Relaxed structures from a DFT study of an O vacancy near the interface of orthorhombic HfO2(100) on amorphous Al2O3

They can include metastable forms and reference structures, such as a clean host or a free molecule. Learned potentials proposed many of the starting structures, and made any amorphous part.

A periodic cell (Al54Hf50O180, charge -1, net moment 1 μB), relaxed in HSE06:
284
Lattice="11.2608 0 0 0.0512 11.2991 0 0 0 24.4026" pbc="T T T"
O 6.19 1.607 0.102
O 7.099 3.967 0.065
O 3.631 8.163 0.13
O 7.491 8.695 0.111
O 4.494 10.749 0.092
O 1.394 3.415 0.161
O 8.6 6.112 0.158
O 4.697 4.504 0.27
O 10.064 10.061 0.363
O 8.947 2.201 0.471
O 11.108 6.472 0.513
O 1.83 10.975 0.515
Hf 6.408 11.081 0.948
Hf 1.916 1.675 1.127
Hf 8.85 4.265 1.134
Hf 4.152 6.393 1.086
Hf 11.081 8.339 1.215
Hf 1.09 5.087 1.423
Hf 9.852 0.636 1.543
Hf 5.536 3.042 1.485
Hf 7.544 7.233 1.516
Hf 3.255 9.717 1.479
O 3.779 1.842 1.819
O 8.158 10.939 1.941
O 10.615 4.065 2.078
O 1.561 8.581 2.079
O 5.882 6.281 2.35
O 9.422 7.936 2.331
O 0.444 1.169 2.471
O 2.825 5.649 2.527
O 5.103 10.203 2.455
O 7.315 3.44 2.564
O 6.058 1.236 2.687
O 1.644 3.412 2.766
O 8.352 5.673 2.767
O 3.87 7.995 2.762
O 10.564 10.254 2.832
O 0.428 6.399 3.097
O 7.113 8.568 3.093
O 2.668 10.926 3.119
O 9.391 1.785 3.198
O 4.909 3.986 3.24
Hf 4.352 0.657 3.718
Hf 8.804 9.636 3.703
Hf 11.13 2.89 3.765
Hf 2.14 7.411 3.809
Hf 6.638 5.127 3.865
Hf 7.559 1.85 4.078
Hf 3.078 4.09 4.126
Hf 9.891 6.329 4.068
Hf 5.358 8.647 4.109
Hf 0.827 10.853 4.103
O 3.179 2.027 4.62
O 7.738 11.124 4.612
O 9.985 4.294 4.668
O 1.024 8.848 4.675
O 9.33 8.091 4.94
O 5.742 6.657 4.988
O 0.167 1.294 5.105
O 2.426 5.824 5.129
O 4.686 10.373 5.08
O 6.929 3.549 5.188
O 5.785 1.329 5.337
O 1.313 3.542 5.388
O 8.144 5.807 5.352
O 3.641 8.052 5.383
O 10.34 10.343 5.403
O 6.711 8.951 5.733
O 8.815 2.042 5.824
O 11.112 6.53 5.799
O 2.099 11.065 5.83
O 4.309 4.295 5.85
Hf 1.953 1.785 6.387
Hf 8.703 4.084 6.407
Hf 10.895 8.566 6.374
Hf 6.489 10.9 6.361
Hf 4.304 6.33 6.526
Hf 9.939 0.614 6.704
Hf 5.487 2.902 6.746
Hf 0.982 5.121 6.723
Hf 7.344 7.253 6.68
Hf 3.203 9.616 6.719
O 3.765 1.706 7.283
O 10.516 3.987 7.311
O 1.482 8.519 7.287
O 8.282 10.812 7.303
O 0.463 1.108 7.712
O 2.743 5.61 7.746
O 9.491 7.891 7.743
O 5.022 10.134 7.727
O 7.283 3.329 7.796
O 6.108 1.117 8.001
O 1.592 3.357 8.026
O 8.291 5.663 7.959
O 3.779 7.91 8.02
O 10.609 10.152 7.982
O 7.173 8.46 8.43
O 9.387 1.726 8.487
O 4.874 3.893 8.518
O 0.364 6.225 8.453
O 2.676 10.739 8.478
Hf 4.359 0.54 8.998
Hf 11.05 2.84 9.022
Hf 6.553 5.065 8.997
Hf 2.056 7.332 9.008
Hf 8.828 9.634 8.993
Hf 9.781 6.37 9.283
Hf 5.365 8.462 9.29
Hf 0.812 10.761 9.272
Hf 7.571 1.797 9.396
Hf 3.059 3.972 9.359
O 5.297 6.438 9.774
O 3.166 1.921 9.908
O 0.917 8.763 9.912
O 7.685 11.071 9.945
O 9.99 4.321 9.965
O 0.183 1.178 10.283
O 2.388 5.689 10.254
O 6.94 3.523 10.372
O 9.238 8.077 10.393
O 4.708 10.263 10.448
O 8.004 5.831 10.514
O 3.481 7.989 10.649
O 10.264 10.37 10.587
O 5.7 1.289 10.658
O 1.282 3.441 10.689
O 6.695 8.802 10.979
O 8.84 2.003 11.149
O 4.306 4.206 11.214
O 11.049 6.58 11.154
O 2.087 10.865 11.172
Hf 1.867 1.539 11.489
Hf 8.585 4.126 11.616
Hf 4.053 6.237 11.609
Hf 10.989 8.695 11.614
Hf 6.475 10.766 11.633
Hf 0.785 5.032 11.854
Hf 7.818 7.364 11.921
Hf 9.963 0.588 12.123
Hf 5.337 2.704 12.142
Hf 3.372 9.488 12.059
O 5.86 6.753 12.321
O 10.399 4.08 12.624
O 8.382 10.604 12.649
O 3.402 1.955 12.712
O 2.336 5.882 12.726
O 1.471 8.484 12.762
O 0.39 1.607 12.896
O 7.08 3.368 12.943
O 6.092 0.896 13.143
O 8.294 5.665 13.068
O 9.628 8.037 13.095
O 5.179 9.75 13.149
O 11.04 10.29 13.081
O 3.788 7.664 13.403
O 7.347 8.196 13.802
O 9.393 1.93 13.888
Al 10.925 2.941 13.91
O 1.357 3.838 13.883
Al 5.592 7.743 13.86
O 2.846 10.389 13.856
Al 2.086 7.129 14.018
Al 8.633 9.455 14.027
Al 2.883 2.866 14.143
O 4.397 3.766 14.114
Al 1.179 9.868 14.147
Al 7.893 2.702 14.329
O 0.304 6.332 14.443
Al 7.651 5.701 14.705
Al 10.128 7.314 14.699
Al 6.368 0.317 14.77
O 5.904 6.045 14.785
Al 4.191 9.905 14.955
Al 4.454 5.128 15.18
O 7.748 10.501 15.215
O 2.742 5.783 15.345
O 1.565 8.389 15.263
O 8.061 4.108 15.396
Al 0.963 4.924 15.372
O 9.986 9.005 15.367
O 6.96 1.791 15.454
O 2.341 2.078 15.519
O 5.234 8.479 15.458
O 10.763 3.832 15.563
O 0.762 10.932 15.595
O 8.88 6.562 15.706
O 5.048 11.273 15.758
Al 1.648 0.886 16.477
O 3.218 9.913 16.485
Al 10.965 9.917 16.544
Al 9.336 3.96 16.636
O 4.421 4.862 16.938
Al 2.2 8.614 16.913
Al 8.172 10.259 16.908
Al 6.084 8.107 16.961
Al 7.289 1.977 17.145
O 1.148 5.21 17.201
O 9.036 2.306 17.264
O 7.818 8.589 17.288
Al 2.902 5.646 17.441
O 6.618 6.43 17.417
O 9.769 10.848 17.407
Al 4.331 10.963 17.448
Al 8.521 6.851 17.623
O 7.258 0.287 17.717
O 0.461 1.374 17.724
O 3.08 7.365 17.742
O 2.785 0.646 17.826
O 0.715 9.146 17.78
O 6.417 3.205 17.874
Al 5.908 4.838 17.9
O 5.323 9.385 17.891
O 8.965 5.06 17.967
Al 10.059 1.176 18.201
O 10.277 7.145 18.229
Al 0.202 5.844 18.565
O 5.032 0.283 18.987
Al 1.637 1.099 19.137
O 3.094 5.344 19.274
Al 0.037 8.325 19.275
Al 6.869 0.112 19.434
O 1.204 6.99 19.459
Al 4.981 9.214 19.58
O 10.153 2.123 19.749
O 1.668 2.855 19.712
O 5.827 4.929 19.668
O 7.943 6.788 19.72
Al 3.043 7.235 19.728
O 10.805 4.742 19.767
O 4.968 7.473 19.849
O 3.205 9.188 19.808
Al 8.999 5.141 19.946
O 0.527 11.158 19.944
O 8.747 0.189 19.971
O 9.784 8.884 20.118
Al 3.041 3.888 20.223
O 6.774 1.628 20.345
O 4.429 2.834 20.32
O 8.08 3.703 20.304
Al 6.271 6.449 20.342
O 6.403 9.986 20.337
Al 4.426 1.081 20.424
Al 0.082 3.207 20.388
O 2.743 0.567 20.486
Al 6.244 3.377 20.479
Al 8.562 1.982 20.613
Al 10.216 10.565 20.639
Al 2.051 10.222 20.723
O 0.817 8.928 20.948
Al 8.87 7.684 21.135
O 9.281 5.986 21.563
O 3.023 7.175 21.794
O 4.98 0.307 21.945
O 2.515 4.301 21.918
O 7.71 8.694 22.032
O 0.222 2.768 22.095
O 6.363 6.251 22.085
Al 6.305 10.269 22.091
O 6.21 3.518 22.29
O 8.712 2.071 22.379
O 0.475 6.343 22.428
Al 0.285 8.098 22.388
O 2.771 10.084 22.399
O 10.265 10.562 22.387
O 5.277 8.874 22.549
Al 2.135 5.902 22.643
Al 3.576 8.542 22.806
Al 1.79 2.993 22.899
O 9.836 7.987 22.875
Al 3.635 0.157 23.103
Al 6.566 7.768 23.121
Al 10.029 6.007 23.289
O 2.735 1.623 23.387
Al 7.285 2.494 23.399
Al 10.154 2.484 23.396
Al 6.035 4.976 23.414
Al 8.819 9.575 23.391
O 7.408 10.86 23.369
O 10.011 4.232 23.764
O 0.833 8.923 23.808
Al 0.273 10.666 23.79
O 11.12 1.123 24.207
O 2.446 5.84 24.365
O 5.929 6.669 24.365

A periodic cell (Al54Hf50O180, charge -2), relaxed in HSE06:
284
Lattice="11.2608 0 0 0.0512 11.2991 0 0 0 24.4026" pbc="T T T"
O 6.18 1.619 0.105
O 7.096 3.976 0.074
O 3.63 8.167 0.132
O 7.505 8.68 0.094
O 4.494 10.749 0.089
O 1.392 3.418 0.159
O 8.6 6.109 0.152
O 4.693 4.51 0.271
O 10.068 10.056 0.364
O 8.928 2.2 0.46
O 11.106 6.472 0.504
O 1.831 10.982 0.51
Hf 6.396 11.102 0.964
Hf 1.915 1.681 1.135
Hf 8.848 4.27 1.141
Hf 4.152 6.402 1.096
Hf 11.085 8.333 1.228
Hf 1.09 5.091 1.431
Hf 9.848 0.634 1.548
Hf 5.533 3.057 1.498
Hf 7.545 7.236 1.517
Hf 3.257 9.723 1.488
O 3.779 1.851 1.814
O 8.153 10.94 1.931
O 10.616 4.069 2.074
O 1.566 8.594 2.084
O 5.885 6.276 2.349
O 9.414 7.945 2.317
O 0.443 1.171 2.469
O 2.825 5.655 2.531
O 5.1 10.217 2.455
O 7.316 3.449 2.569
O 6.057 1.245 2.684
O 1.637 3.418 2.765
O 8.355 5.679 2.758
O 3.879 7.998 2.758
O 10.554 10.261 2.836
O 0.425 6.423 3.078
O 7.104 8.571 3.081
O 2.668 10.935 3.116
O 9.389 1.792 3.189
O 4.907 3.992 3.251
Hf 4.356 0.663 3.73
Hf 8.794 9.635 3.711
Hf 11.127 2.892 3.773
Hf 2.154 7.413 3.823
Hf 6.643 5.141 3.879
Hf 7.561 1.859 4.088
Hf 3.071 4.097 4.141
Hf 9.894 6.331 4.072
Hf 5.359 8.646 4.133
Hf 0.825 10.853 4.108
O 3.163 2.022 4.608
O 7.74 11.138 4.606
O 9.98 4.298 4.664
O 1.034 8.852 4.676
O 9.364 8.101 4.919
O 5.73 6.666 4.994
O 0.164 1.294 5.1
O 2.385 5.821 5.128
O 4.69 10.376 5.079
O 6.932 3.553 5.185
O 5.785 1.34 5.335
O 8.147 5.832 5.329
O 1.302 3.535 5.389
O 3.643 8.049 5.38
O 10.341 10.351 5.404
O 6.749 8.959 5.708
O 8.817 2.056 5.821
O 11.103 6.526 5.805
O 2.098 11.063 5.829
O 4.253 4.269 5.862
Hf 1.962 1.784 6.389
Hf 8.681 4.114 6.41
Hf 10.892 8.568 6.373
Hf 6.49 10.906 6.362
Hf 4.361 6.309 6.596
Hf 9.941 0.628 6.702
Hf 0.988 5.119 6.726
Hf 7.268 7.23 6.709
Hf 3.191 9.597 6.719
Hf 5.498 2.945 6.757
O 3.766 1.705 7.28
O 10.504 3.984 7.307
O 1.464 8.516 7.29
O 8.288 10.824 7.297
O 0.469 1.116 7.708
O 5.017 10.124 7.711
O 7.324 3.298 7.827
O 2.749 5.597 7.768
O 9.551 7.9 7.784
O 6.112 1.109 7.996
O 1.588 3.355 8.026
O 8.296 5.684 7.954
O 3.723 7.914 8.033
O 10.617 10.175 7.976
O 7.223 8.49 8.415
O 9.398 1.706 8.5
O 0.364 6.197 8.463
O 2.673 10.738 8.474
O 4.872 3.844 8.555
Hf 4.361 0.531 8.986
Hf 11.044 2.844 9.015
Hf 6.543 5.05 8.962
Hf 2.035 7.323 9.024
Hf 8.849 9.646 8.986
Hf 5.387 8.38 9.2
Hf 9.78 6.384 9.284
Hf 0.815 10.769 9.269
Hf 7.569 1.798 9.395
Hf 3.051 3.965 9.365
O 5.26 6.392 9.776
O 3.16 1.905 9.908
O 0.903 8.768 9.911
O 7.696 11.07 9.948
O 9.989 4.323 9.97
O 0.185 1.182 10.284
O 2.371 5.679 10.27
O 6.928 3.523 10.386
O 9.237 8.089 10.409
O 8.002 5.838 10.506
O 4.691 10.274 10.46
O 5.707 1.286 10.64
O 10.271 10.379 10.591
O 1.282 3.434 10.692
O 3.459 7.974 10.659
O 6.684 8.787 10.957
O 8.843 2.011 11.155
O 4.286 4.197 11.231
O 11.053 6.588 11.155
O 2.072 10.857 11.18
Hf 1.871 1.534 11.489
Hf 8.582 4.134 11.607
Hf 4.045 6.231 11.615
Hf 10.986 8.702 11.616
Hf 6.467 10.748 11.603
Hf 0.785 5.034 11.844
Hf 7.81 7.37 11.91
Hf 3.382 9.486 12.037
Hf 9.962 0.591 12.115
Hf 5.35 2.7 12.114
O 5.854 6.753 12.321
O 10.399 4.086 12.626
O 8.383 10.598 12.642
O 3.409 1.954 12.708
O 2.324 5.879 12.738
O 1.464 8.484 12.769
O 0.389 1.607 12.897
O 7.078 3.369 12.942
O 6.089 0.885 13.123
O 8.293 5.668 13.063
O 9.631 8.037 13.103
O 11.033 10.292 13.092
O 5.188 9.731 13.16
O 3.784 7.66 13.412
O 7.351 8.191 13.804
O 2.853 10.387 13.847
O 9.395 1.933 13.895
Al 10.924 2.944 13.905
O 1.359 3.83 13.898
Al 5.59 7.754 13.852
Al 2.08 7.135 14.018
Al 8.638 9.454 14.017
Al 2.894 2.865 14.139
O 4.397 3.774 14.122
Al 1.186 9.869 14.137
Al 7.893 2.705 14.323
O 0.302 6.336 14.46
Al 6.372 0.31 14.748
Al 7.646 5.707 14.695
Al 10.125 7.315 14.703
O 5.904 6.05 14.79
Al 4.196 9.901 14.943
Al 4.454 5.135 15.181
O 7.754 10.5 15.21
O 1.563 8.393 15.268
O 6.962 1.782 15.443
O 8.052 4.112 15.391
Al 0.963 4.924 15.373
O 2.74 5.787 15.359
O 9.981 9.002 15.38
O 2.371 2.065 15.517
O 5.237 8.477 15.462
O 10.76 3.838 15.564
O 0.769 10.931 15.594
O 8.878 6.558 15.71
O 5.059 11.266 15.752
Al 1.663 0.88 16.468
O 3.226 9.911 16.48
Al 10.974 9.914 16.541
Al 9.329 3.972 16.625
O 4.425 4.868 16.942
Al 2.205 8.615 16.911
Al 8.184 10.259 16.9
Al 6.089 8.109 16.959
Al 7.29 1.972 17.132
O 9.038 2.312 17.247
O 1.149 5.203 17.206
O 7.822 8.593 17.291
Al 2.901 5.647 17.436
O 6.62 6.434 17.423
O 9.781 10.855 17.406
Al 4.341 10.96 17.441
Al 8.521 6.851 17.623
O 7.274 0.286 17.718
O 0.477 1.383 17.713
O 3.077 7.365 17.748
O 2.789 0.634 17.825
O 0.72 9.146 17.783
O 6.422 3.207 17.855
Al 5.914 4.837 17.898
O 5.324 9.382 17.896
O 8.961 5.059 17.968
Al 10.074 1.193 18.169
O 10.28 7.141 18.23
Al 0.202 5.838 18.567
O 5.041 0.3 18.971
Al 1.644 1.093 19.133
O 3.093 5.34 19.275
Al 0.041 8.323 19.276
Al 6.869 0.11 19.433
O 1.201 6.984 19.464
Al 4.979 9.202 19.583
O 10.146 2.107 19.734
O 1.667 2.848 19.714
O 5.835 4.924 19.667
O 7.946 6.788 19.721
Al 3.04 7.229 19.732
O 10.803 4.73 19.763
O 3.205 9.181 19.81
Al 8.998 5.138 19.947
O 4.967 7.463 19.851
O 0.531 11.158 19.944
O 8.726 0.175 20.005
O 9.788 8.884 20.115
Al 3.037 3.886 20.227
O 6.766 1.631 20.341
O 4.428 2.837 20.328
O 8.084 3.697 20.303
Al 6.276 6.445 20.343
O 6.387 9.989 20.338
Al 4.435 1.082 20.42
Al 0.076 3.193 20.382
O 2.752 0.562 20.478
Al 6.247 3.378 20.494
Al 8.557 1.971 20.613
Al 10.214 10.566 20.64
Al 2.053 10.22 20.724
O 0.821 8.926 20.947
Al 8.875 7.685 21.138
O 9.284 5.983 21.56
O 3.024 7.174 21.797
O 4.979 0.308 21.945
O 2.509 4.301 21.919
O 7.707 8.697 22.021
O 0.217 2.761 22.09
O 6.367 6.249 22.084
Al 6.305 10.27 22.095
O 6.218 3.52 22.299
O 8.712 2.07 22.376
O 0.476 6.344 22.424
Al 0.286 8.1 22.391
O 2.773 10.084 22.397
O 10.274 10.562 22.387
O 5.277 8.871 22.547
Al 2.134 5.903 22.65
Al 3.577 8.543 22.811
Al 1.783 2.993 22.9
O 9.835 7.988 22.862
Al 3.633 0.159 23.105
Al 6.571 7.768 23.119
Al 10.03 6.004 23.292
O 2.732 1.625 23.379
Al 7.299 2.497 23.421
Al 10.15 2.482 23.397
Al 6.033 4.979 23.423
Al 8.817 9.575 23.396
O 7.407 10.86 23.372
O 10.009 4.228 23.761
O 0.834 8.92 23.811
Al 0.275 10.665 23.798
O 11.112 1.125 24.209
O 2.444 5.845 24.369
O 5.924 6.673 24.362

A periodic cell (Al54Hf50O180, charge -2), relaxed in HSE06:
284
Lattice="11.2608 0 0 0.0512 11.2991 0 0 0 24.4026" pbc="T T T"
O 6.181 1.598 0.105
O 7.091 3.962 0.061
O 8.594 6.093 0.149
O 3.615 8.152 0.117
O 7.498 8.663 0.093
O 4.488 10.737 0.078
O 1.388 3.404 0.158
O 4.684 4.484 0.252
O 10.055 10.044 0.365
O 8.927 2.185 0.466
O 11.097 6.461 0.51
O 1.82 10.968 0.512
Hf 6.389 11.079 0.958
Hf 1.913 1.667 1.133
Hf 8.832 4.246 1.148
Hf 4.141 6.379 1.075
Hf 11.072 8.326 1.221
Hf 1.075 5.072 1.425
Hf 5.524 3.036 1.489
Hf 7.538 7.205 1.501
Hf 3.252 9.708 1.47
Hf 9.844 0.63 1.55
O 3.774 1.83 1.801
O 8.148 10.923 1.938
O 10.61 4.028 2.059
O 1.55 8.579 2.077
O 5.908 6.203 2.263
O 9.421 7.916 2.352
O 5.098 10.179 2.433
O 0.437 1.16 2.476
O 2.806 5.635 2.519
O 7.308 3.41 2.564
O 6.045 1.212 2.702
O 3.858 7.966 2.719
O 1.63 3.398 2.769
O 8.357 5.657 2.762
O 10.558 10.247 2.831
O 0.403 6.393 3.098
O 7.106 8.529 3.088
O 2.671 10.908 3.116
O 9.378 1.763 3.204
O 4.894 3.958 3.231
Hf 8.793 9.625 3.684
Hf 4.364 0.613 3.756
Hf 11.109 2.901 3.775
Hf 2.127 7.408 3.793
Hf 6.617 5.119 3.866
Hf 7.542 1.807 4.113
Hf 3.076 4.072 4.12
Hf 9.854 6.37 4.083
Hf 5.341 8.586 4.092
Hf 0.823 10.866 4.104
O 3.196 2.015 4.615
O 7.716 11.043 4.633
O 9.977 4.338 4.655
O 0.994 8.842 4.671
O 5.46 6.542 4.774
O 9.324 8.14 4.987
O 0.191 1.317 5.099
O 2.419 5.817 5.122
O 4.697 10.32 5.054
O 6.917 3.532 5.176
O 8.076 5.876 5.343
O 5.814 1.254 5.392
O 1.319 3.553 5.384
O 3.563 8.065 5.354
O 10.39 10.38 5.421
O 8.85 2.067 5.787
O 11.088 6.556 5.815
O 6.598 8.76 5.763
O 2.111 11.084 5.817
O 4.285 4.256 5.858
Hf 1.971 1.81 6.396
Hf 8.687 4.114 6.386
Hf 4.215 6.301 6.417
Hf 10.934 8.604 6.38
Hf 6.531 10.756 6.462
Hf 9.988 0.682 6.703
Hf 0.948 5.126 6.742
Hf 3.217 9.643 6.704
Hf 5.487 2.858 6.762
Hf 7.57 7.332 6.92
O 3.762 1.714 7.3
O 10.542 3.95 7.281
O 1.519 8.515 7.29
O 8.371 10.94 7.277
O 0.503 1.13 7.725
O 2.726 5.641 7.724
O 4.919 10.243 7.67
O 7.279 3.341 7.767
O 9.432 7.932 7.773
O 8.468 5.574 7.918
O 3.912 7.882 7.942
O 6.127 1.108 8.044
O 1.618 3.389 8.04
O 10.641 10.156 7.989
O 7.097 9.018 8.194
O 9.411 1.772 8.498
O 4.89 3.902 8.492
O 0.369 6.277 8.453
O 2.662 10.732 8.498
Hf 6.586 5.175 8.916
Hf 4.364 0.523 9.015
Hf 11.077 2.866 9.033
Hf 2.124 7.357 8.988
Hf 8.842 9.755 9.01
Hf 5.553 8.175 9.235
Hf 9.802 6.406 9.331
Hf 0.83 10.775 9.296
Hf 7.569 1.873 9.398
Hf 3.108 3.985 9.375
O 5.154 6.255 9.835
O 3.178 1.927 9.922
O 0.928 8.755 9.912
O 10.075 4.368 10.011
O 7.738 11.154 10.001
O 2.36 5.705 10.247
O 0.194 1.205 10.287
O 6.983 3.602 10.349
O 9.229 8.15 10.386
O 8.056 5.856 10.527
O 3.509 7.998 10.626
O 4.657 10.408 10.589
O 10.288 10.411 10.604
O 5.752 1.356 10.665
O 1.306 3.441 10.705
O 6.703 8.81 10.894
O 8.869 2.056 11.162
O 11.017 6.619 11.169
O 2.035 10.862 11.198
O 4.247 4.181 11.265
Hf 1.877 1.549 11.497
Hf 8.584 4.147 11.615
Hf 4.022 6.233 11.63
Hf 10.999 8.726 11.616
Hf 6.461 10.799 11.612
Hf 0.752 5.042 11.815
Hf 7.827 7.387 11.913
Hf 3.395 9.504 12.032
Hf 9.962 0.614 12.124
Hf 5.322 2.712 12.156
O 5.856 6.804 12.294
O 3.405 1.939 12.741
O 10.4 4.11 12.654
O 2.279 5.887 12.727
O 8.385 10.62 12.654
O 1.461 8.495 12.771
O 0.389 1.624 12.903
O 7.074 3.375 12.943
O 6.072 0.888 13.145
O 8.284 5.689 13.069
O 9.637 8.054 13.101
O 11.03 10.308 13.105
O 5.206 9.71 13.179
O 3.775 7.652 13.402
Al 5.59 7.784 13.836
O 7.36 8.206 13.802
O 2.864 10.392 13.849
O 9.394 1.946 13.906
Al 10.926 2.957 13.918
O 1.362 3.826 13.929
Al 2.066 7.142 14.014
Al 8.647 9.472 14.018
O 4.392 3.78 14.125
Al 1.192 9.88 14.135
Al 2.889 2.864 14.162
Al 7.888 2.714 14.328
O 0.294 6.349 14.479
Al 7.638 5.72 14.699
Al 10.117 7.324 14.705
Al 6.374 0.308 14.764
O 5.897 6.061 14.768
Al 4.2 9.901 14.948
Al 4.449 5.152 15.174
O 7.759 10.505 15.219
O 1.561 8.403 15.266
O 6.96 1.787 15.447
O 8.04 4.123 15.395
Al 0.957 4.933 15.378
O 2.738 5.799 15.357
O 9.975 9.008 15.388
O 2.401 2.058 15.546
O 5.233 8.472 15.464
O 10.752 3.848 15.576
O 0.773 10.936 15.598
O 8.871 6.565 15.714
O 5.063 11.261 15.765
Al 1.673 0.873 16.479
O 3.224 9.91 16.481
Al 10.979 9.915 16.541
Al 9.319 3.978 16.625
O 4.426 4.871 16.933
Al 2.204 8.613 16.909
Al 8.191 10.255 16.906
Al 6.088 8.107 16.958
Al 7.288 1.968 17.137
O 9.035 2.315 17.244
O 1.152 5.2 17.208
O 7.819 8.592 17.3
Al 2.902 5.646 17.433
O 6.617 6.431 17.416
O 9.787 10.857 17.412
Al 4.34 10.952 17.447
Al 8.518 6.851 17.627
O 7.28 0.283 17.724
O 0.482 1.385 17.716
O 2.787 0.618 17.842
O 3.073 7.362 17.75
O 0.719 9.141 17.785
O 6.416 3.198 17.863
Al 5.913 4.832 17.889
O 5.319 9.375 17.898
O 8.948 5.057 17.971
Al 10.078 1.2 18.156
O 10.28 7.131 18.231
Al 0.205 5.83 18.568
O 5.042 0.292 18.974
Al 1.641 1.085 19.142
O 3.092 5.332 19.271
Al 0.04 8.315 19.275
Al 6.869 0.101 19.436
O 1.2 6.975 19.469
Al 4.975 9.194 19.584
O 10.14 2.092 19.732
O 1.661 2.839 19.717
O 5.834 4.919 19.657
O 7.945 6.785 19.713
Al 3.038 7.22 19.73
O 10.799 4.718 19.757
O 4.964 7.455 19.847
O 3.202 9.174 19.814
Al 8.995 5.128 19.94
O 8.714 0.16 20.025
O 0.529 11.151 19.95
O 9.787 8.874 20.114
Al 3.031 3.878 20.222
O 6.761 1.624 20.339
O 4.423 2.831 20.318
O 8.082 3.687 20.301
Al 6.275 6.439 20.33
O 6.385 9.979 20.336
Al 4.433 1.076 20.418
Al 0.068 3.181 20.382
O 2.75 0.556 20.488
Al 6.243 3.371 20.479
Al 8.551 1.959 20.615
Al 10.209 10.557 20.642
Al 2.048 10.212 20.725
O 0.817 8.916 20.95
Al 8.871 7.675 21.131
O 9.283 5.973 21.553
O 3.021 7.159 21.789
O 4.979 0.303 21.942
O 2.501 4.289 21.915
O 7.707 8.69 22.017
O 0.208 2.75 22.09
O 6.38 6.235 22.067
Al 6.301 10.263 22.091
O 6.207 3.507 22.287
O 8.703 2.059 22.378
O 0.469 6.334 22.425
Al 0.278 8.09 22.39
O 2.767 10.072 22.397
O 10.268 10.547 22.39
O 5.273 8.863 22.533
Al 2.127 5.891 22.641
Al 3.575 8.53 22.798
Al 1.776 2.981 22.897
O 9.828 7.974 22.866
Al 3.628 0.15 23.094
Al 6.564 7.757 23.101
Al 10.022 5.989 23.288
O 2.722 1.611 23.376
Al 7.282 2.486 23.408
Al 10.142 2.471 23.4
Al 6.026 4.967 23.409
Al 8.811 9.562 23.391
O 7.401 10.844 23.374
O 10.003 4.216 23.763
O 0.823 8.91 23.812
Al 0.266 10.655 23.798
O 11.105 1.113 24.21
O 5.899 6.664 24.325
O 2.431 5.826 24.361
